Simulation summary

K5I4Cl (space group Immm) was studied in r2SCAN+rVV10 shifted to the HSE06 gap, where its long-wavelength refractive index equals 1.70, its electronic dielectric constant equals 2.88, its n at 589 nm equals 1.73, its birefringence Δn at long wavelengths equals 0.004, its birefringence at 589 nm equals 0.005 and its Abbe no. equals 29.

Within r2SCAN shifted to the HSE06 gap + SOC, K3BiTe3 (space group P213) is found to have a long-wavelength refractive index of 2.49, an electronic dielectric constant of 6.19, a n at 589 nm of 2.99, an E_onset (direct absorption, α = 1/μm) of 1.79 eV, a theoretical absorption edge offset above E_g of 0.07 eV and an E_onset (direct absorption, α = 10/μm) of 1.93 eV.

CsMg3ZnAs3 (space group Pmm2, orthorhombic) was studied in r2SCAN+rVV10 shifted to the HSE06 gap, where its long-wavelength refractive index equals 2.76, its electronic dielectric constant equals 7.59, its n at 589 nm equals 3.12, its birefringence Δn at long wavelengths equals 0.069, its birefringence at 589 nm equals 0.071 and its E_onset (direct absorption, α = 1/μm) equals 1.89 eV.

Within r2SCAN+U shifted to the HSE06 gap, Mn3Fe(PO4)4 (space group Cm, monoclinic) is found to have a long-wavelength refractive index of 1.87, an electronic dielectric constant of 3.51, a n at 589 nm of 1.94, a birefringence Δn at long wavelengths of 0.101, a birefringence at 589 nm of 0.123 and an Abbe no. of 13.

Sr2SiS4 (space group P21/m, monoclinic) was studied in r2SCAN shifted to the HSE06 gap, where its long-wavelength refractive index equals 2.13, its electronic dielectric constant equals 4.53, its n at 589 nm equals 2.20, its birefringence Δn at long wavelengths equals 0.040, its birefringence at 589 nm equals 0.043 and its Abbe no. equals 23.

MgGa2TeSe3 (space group P1, triclinic) was studied in r2SCAN+rVV10 shifted to the HSE06 gap, where its long-wavelength refractive index equals 2.55, its electronic dielectric constant equals 6.49, its n at 589 nm equals 2.76, its birefringence Δn at long wavelengths equals 0.034, its birefringence at 589 nm equals 0.060 and its E_onset (direct absorption, α = 1/μm) equals 2.75 eV.

LiAg3Mn2O6 (space group C2/m) was studied in r2SCAN+U shifted to the HSE06 gap, where its long-wavelength refractive index equals 2.70, its electronic dielectric constant equals 7.30, its n at 589 nm equals 3.01, its birefringence Δn at long wavelengths equals 0.087, its birefringence at 589 nm equals 0.159 and its E_onset (direct absorption, α = 1/μm) equals 2.56 eV.

Within r2SCAN+U shifted to the HSE06 gap, Ce2NCl2F (space group Ibam, orthorhombic) is found to have a long-wavelength refractive index of 2.00, an electronic dielectric constant of 3.98, a n at 589 nm of 2.04, a birefringence Δn at long wavelengths of 0.063, a birefringence at 589 nm of 0.074 and an Abbe no. of 33.

Within r2SCAN+U shifted to the HSE06 gap, Sc2V2O7 (space group C2/m) is found to have a long-wavelength refractive index of 2.59, an electronic dielectric constant of 6.73, a birefringence Δn at long wavelengths of 1.265, a birefringence at 589 nm of 2.044, an E_onset (direct absorption, α = 1/μm) of 1.53 eV and a theoretical absorption edge offset above E_g of 0.25 eV.

Within r2SCAN+rVV10 shifted to the HSE06 gap, Cd3In2Br8 (space group C2/m, monoclinic) is found to have a long-wavelength refractive index of 2.06, an electronic dielectric constant of 4.25, a n at 589 nm of 2.16, a birefringence Δn at long wavelengths of 0.082, a birefringence at 589 nm of 0.112 and an Abbe no. of 13.

Tl2ZnGeCl6 (space group R-3, rhombohedral) was studied in r2SCAN+rVV10 shifted to the HSE06 gap, where its long-wavelength refractive index equals 2.16, its electronic dielectric constant equals 4.67, its n at 589 nm equals 2.26, its birefringence Δn at long wavelengths equals 0.024, its birefringence at 589 nm equals 0.028 and its Abbe no. equals 15.

Within r2SCAN shifted to the HSE06 gap, InTiNbO6 (space group P-31c, trigonal) is found to have a long-wavelength refractive index of 2.23, an electronic dielectric constant of 4.96, a n at 589 nm of 2.30, a birefringence Δn at long wavelengths of 0.162, a birefringence at 589 nm of 0.177 and an Abbe no. of 23.

Within r2SCAN+rVV10 shifted to the HSE06 gap, C4H16Br6N2Sn (space group Pnnm, orthorhombic) is found to have a long-wavelength refractive index of 1.76, an electronic dielectric constant of 3.11, a n at 589 nm of 1.81, a birefringence Δn at long wavelengths of 0.027, a birefringence at 589 nm of 0.042 and an Abbe no. of 20.

Fr2ZrBr6 (space group Fm-3m, cubic) was studied in r2SCAN+rVV10 shifted to the HSE06 gap, where its long-wavelength refractive index equals 1.92, its electronic dielectric constant equals 3.67, its n at 589 nm equals 1.98, its Abbe no. equals 19, its E_onset (direct absorption, α = 1/μm) equals 4.05 eV and its theoretical absorption edge offset above E_g equals 0.15 eV.

Within r2SCAN+rVV10 shifted to the HSE06 gap, LaAuS2 (space group Pc, monoclinic) is found to have a long-wavelength refractive index of 2.43, an electronic dielectric constant of 5.89, a n at 589 nm of 2.58, a birefringence Δn at long wavelengths of 0.213, a birefringence at 589 nm of 0.251 and an Abbe no. of 11.

Within r2SCAN+U shifted to the HSE06 gap, TbMn2O5 (space group Pbam, orthorhombic) is found to have a long-wavelength refractive index of 2.26, an electronic dielectric constant of 5.10, a n at 589 nm of 2.36, a birefringence Δn at long wavelengths of 0.168, a birefringence at 589 nm of 0.183 and an Abbe no. of 17.

PbAtF (space group P4/nmm, tetragonal) was studied in r2SCAN+rVV10 shifted to the HSE06 gap, where its long-wavelength refractive index equals 2.50, its electronic dielectric constant equals 6.26, its n at 589 nm equals 2.70, its birefringence Δn at long wavelengths equals 0.304, its birefringence at 589 nm equals 0.399 and its E_onset (direct absorption, α = 1/μm) equals 2.93 eV.

Na4Pu3SbS8 (space group R-3m, rhombohedral) was studied in r2SCAN shifted to the HSE06 gap, where its long-wavelength refractive index equals 2.37, its electronic dielectric constant equals 5.61, its n at 589 nm equals 2.53, its birefringence Δn at long wavelengths equals 0.269, its birefringence at 589 nm equals 0.370 and its E_onset (direct absorption, α = 1/μm) equals 2.61 eV.

Within r2SCAN+U shifted to the HSE06 gap, CaV2O4 (space group R3m, rhombohedral) is found to have a long-wavelength refractive index of 2.08, an electronic dielectric constant of 4.31, a n at 589 nm of 2.16, a birefringence Δn at long wavelengths of 0.058, a birefringence at 589 nm of 0.092 and an E_onset (direct absorption, α = 1/μm) of 2.78 eV.

Within r2SCAN shifted to the HSE06 gap, Sr4N2Se (space group Cmcm, orthorhombic) is found to have a long-wavelength refractive index of 2.44, an electronic dielectric constant of 5.93, a n at 589 nm of 2.86, a birefringence Δn at long wavelengths of 0.141, a birefringence at 589 nm of 0.426 and an E_onset (direct absorption, α = 1/μm) of 1.54 eV.

AgTiF6 (space group P-1, triclinic) was studied in r2SCAN shifted to the HSE06 gap, where its long-wavelength refractive index equals 1.69, its electronic dielectric constant equals 2.86, its n at 589 nm equals 1.74, its birefringence Δn at long wavelengths equals 0.149, its birefringence at 589 nm equals 0.181 and its Abbe no. equals 14.

Within r2SCAN+rVV10 shifted to the HSE06 gap, AuAlS2 (space group Cmme, orthorhombic) is found to have a long-wavelength refractive index of 2.40, an electronic dielectric constant of 5.74, a n at 589 nm of 2.53, a birefringence Δn at long wavelengths of 0.438, a birefringence at 589 nm of 0.490 and an Abbe no. of 14.

YPdF7 (space group P21/c, monoclinic) was studied in r2SCAN shifted to the HSE06 gap, where its long-wavelength refractive index equals 1.69, its electronic dielectric constant equals 2.84, its n at 589 nm equals 1.72, its birefringence Δn at long wavelengths equals 0.016, its birefringence at 589 nm equals 0.017 and its Abbe no. equals 29.

LaPoI (space group Pmmn, orthorhombic) was studied in r2SCAN shifted to the HSE06 gap + SOC, where its long-wavelength refractive index equals 2.57, its electronic dielectric constant equals 6.62, its n at 589 nm equals 3.47, its birefringence Δn at long wavelengths equals 0.349, its birefringence at 589 nm equals 1.361 and its E_onset (direct absorption, α = 1/μm) equals 2.00 eV.

Within r2SCAN+U shifted to the HSE06 gap, LiNi2O4 (space group Imma) is found to have a long-wavelength refractive index of 2.57, an electronic dielectric constant of 6.58, a n at 589 nm of 2.86, a birefringence Δn at long wavelengths of 0.175, a birefringence at 589 nm of 0.112 and an E_onset (direct absorption, α = 1/μm) of 2.43 eV.

PuPO4 monazite was studied in r2SCAN shifted to the HSE06 gap, where its long-wavelength refractive index equals 1.81, its electronic dielectric constant equals 3.29, its n at 589 nm equals 1.84, its birefringence Δn at long wavelengths equals 0.027, its birefringence at 589 nm equals 0.025 and its Abbe no. equals 44.

RaPtCm2O5 (space group P4/mbm, tetragonal) was studied in r2SCAN shifted to the HSE06 gap, where its long-wavelength refractive index equals 2.29, its electronic dielectric constant equals 5.26, its n at 589 nm equals 2.37, its birefringence Δn at long wavelengths equals 0.042, its birefringence at 589 nm equals 0.053 and its Abbe no. equals 25.

C16H11Cl4CsO6 (space group P-1) was studied in r2SCAN+rVV10 shifted to the HSE06 gap, where its long-wavelength refractive index equals 1.72, its electronic dielectric constant equals 2.95, its n at 589 nm equals 1.75, its birefringence Δn at long wavelengths equals 0.367, its birefringence at 589 nm equals 0.407 and its Abbe no. equals 26.

Within r2SCAN+U shifted to the HSE06 gap, Cs2VO(P2O7) (space group Pnma, orthorhombic) is found to have a long-wavelength refractive index of 1.61, an electronic dielectric constant of 2.59, a n at 589 nm of 1.62, a birefringence Δn at long wavelengths of 0.084, a birefringence at 589 nm of 0.089 and an Abbe no. of 57.

C13H14O3S (space group P-1) was studied in r2SCAN+rVV10 shifted to the HSE06 gap, where its long-wavelength refractive index equals 1.75, its electronic dielectric constant equals 3.08, its n at 589 nm equals 1.80, its birefringence Δn at long wavelengths equals 0.298, its birefringence at 589 nm equals 0.347 and its Abbe no. equals 23.

Pb2US4I (space group C2/m) was studied in r2SCAN+rVV10 shifted to the HSE06 gap, where its long-wavelength refractive index equals 2.79, its electronic dielectric constant equals 7.79, its n at 589 nm equals 3.17, its birefringence Δn at long wavelengths equals 0.473, its birefringence at 589 nm equals 0.587 and its E_onset (direct absorption, α = 1/μm) equals 1.97 eV.

RbP2IO8 (space group C2/m, monoclinic) was studied in r2SCAN shifted to the HSE06 gap + SOC, where its long-wavelength refractive index equals 1.90, its electronic dielectric constant equals 3.61, its n at 589 nm equals 1.99, its birefringence Δn at long wavelengths equals 0.105, its birefringence at 589 nm equals 0.134 and its Abbe no. equals 13.